First-principles data

When KNi2PBr (space group I4mm) (at 4 GPa) is calculated with WC, the volume is 17.8 Å³ per atom.

We ran PET-OMat-S (machine-learned potential) on orthorhombic NbTa2VS8 (space group Pmmm) (-3% biaxial strain in the (001) plane, other dimensions held) and found that its energy relative to the unstrained cell is 32.89 meV/atom and its mean in-plane stress, positive in tension is -9.536 GPa.

We ran DFT (PBE) on cubic ZrSrO3 (+3% biaxial strain in the (111) plane, other dimensions held) and found that its mean distance to the nearest neighbour is 2.294 Å, its shortest distance from Sr to its first shell of neighbours is 2.975 Å and its longest distance from Sr to its first shell of neighbours is 3.033 Å.

When hexagonal SiO2 (space group P6_222) (+0.5% biaxial strain in the (0001) plane) is calculated with DFT (PBEsol), the lowest optical phonon at the zone centre (negative if imaginary) is -56.38 cm⁻¹.

We ran PET-MAD-S 1.6+D3(BJ) (machine-learned potential) on trigonal Al4Te2SeS (space group P31m) and found that its shear modulus (Hill average) is 15.29 GPa, its Young's modulus (Hill average) is 37.74 GPa, its highest zone-centre vibration of the computed cell is 452.7 cm⁻¹, its energy relative to the P3m1 order is -4.018 meV/atom and its Poisson's ratio (Hill average) is 0.234.

We ran optB88-vdW on TaTi2VSi4 (space group Pmm2) (at 8 GPa) and found that its density of states within about 0.2 eV of the Fermi level is 0.569 states/eV per atom.

We ran AM05 on cubic Bi3La (space group Pm-3m) and found that its volume is 31.0 Å³ per atom.

We ran HSE06@PBE on a sheet of InS and found that its electron affinity is 4.15 eV.

We ran WC on MoP (space group P-6m2) and found that its density of states within about 0.2 eV of the Fermi level is 0.388 states/eV per atom and its mean Fermi velocity is 6.251 10⁵ m/s.

When ilmenite NbLiO3 is calculated with revTPSS, the energy of formation is -2.40 eV per atom. Measurements on NbLiO3 (hexagonal, R3c) find a formation enthalpy of -1365.2 kJ/mol (298 K).

We ran r2SCAN meta-GGA on cubic ordered InSb0.75P0.25 (space group P-43m) and found that its lowest optical phonon at the zone centre (negative if imaginary) is 44.73 cm⁻¹.

When monoclinic Ga5InP6 (space group Cm) (+1.5% biaxial strain in the (001) plane) is calculated with GFN1-xTB (tight binding), the volume is 23.3 Å³ per atom.

We ran PET-OMat-S (machine-learned potential) on orthorhombic NbZrN2 (space group Imma) (-0.5% uniaxial strain along [100]) and found that its energy relative to the unstrained cell is 0.203 meV/atom and its uniaxial stress, positive in tension is -1.108 GPa.

We ran optB88-vdW on glaserite NaK3S2O8 (+1.2% biaxial strain in the (10-10) plane) and found that its mean electron mass is 0.51 electron masses.

We ran MACE-MPA-0 (machine-learned potential) on orthorhombic AuInO (space group Cmme) and found that its lowest optical phonon at the zone centre (negative if imaginary) is -49.23 cm⁻¹.

We ran r2SCAN meta-GGA on cubic WNiSrBaO6 (space group F-43m) (+1.6% uniaxial strain along [001], other dimensions held) and found that its net moment is 0.20 μB per atom.

When GeSnO3 (space group Pm-3m) is calculated with HSE06 hybrid DFT, the calculated band gap is 3.03 eV.

When orthorhombic Ti2LaKO6 (space group Amm2) (+0.5% biaxial strain in the (001) plane) is calculated with PW91, the energy relative to the unstrained cell is 0.653 meV/atom and the mean in-plane stress, positive in tension is 1.703 GPa.

When rhombohedral TiB12C2 (space group R-3m) is calculated with DFT-LDA (remark: doubtful: the average over energy may be far from the value at the Fermi level itself, and can even change the other way), the density of states within about 0.4 eV of the Fermi level is 0.259 states/eV per atom.

We ran DFT-LDA on trigonal BAlAsBi (space group P3m1) and found that its energy of formation is 0.29 eV per atom.

We ran DFT (PBE) on rhombohedral TiMnO3 (space group R3c) (remark: not the ground state) and found that its energy of formation is -2.57 eV per atom. In experiments on TiMnO3 (pyrophanite, R-3), the formation enthalpy is -1350.7 kJ/mol (298 K).

When Mg2Cd4Se3Te3 (space group P3m1) (-0.8% uniaxial strain along [11-20]) is calculated with DFT (PBEsol), the hole mass (harmonic mean over directions) is 0.230 m_e, the energy relative to the unstrained cell is 0.275 meV/atom and the uniaxial stress, positive in tension is -0.320 GPa.

We ran DFT-LDA on monoclinic MoNb3S8 (space group Cm) (-2.4% biaxial strain in the (100) plane) and found that its density of states within about 0.4 eV of the Fermi level is 0.507 states/eV per atom.

We ran DFT (PBE) on a sheet of ZnCl2 (+1% biaxial strain in its plane) and found that its energy relative to the unstrained cell is 0.892 meV/atom and its mean in-plane stress, positive in tension is 0.548 N/m.